{"formula": "trigonal Mg₃Nb₆O₁₁", "sg": "P3̄m1", "case": "lutetium on the magnesium site (6-fold site), 1 in 6", "xc": "DFT-PBEsol", "substitution energy [eV]": -0.6}
{"formula": "orthorhombic Pd₅V₃", "sg": "Cmmm", "case": "titanium on the vanadium site (next to 8 Pd and 4 V), 1 in 12", "xc": "r2SCAN+D3(BJ)-ATM", "substitution energy [eV]": -0.5}
{"formula": "BiFeO3", "sg": "R-3", "case": "Sb substituting for Bi, 1 in 8", "xc": "DFT-r2SCAN", "remark": "doubtful: it includes the strain energy of another functional's geometry", "substitution energy [eV]": -0.7}
{"formula": "φ-AgIn₂", "sg": "I4/mcm", "case": "hafnium on the indium site, 1 in 16", "xc": "DFT-PBEsol", "substitution energy [eV]": 0.5}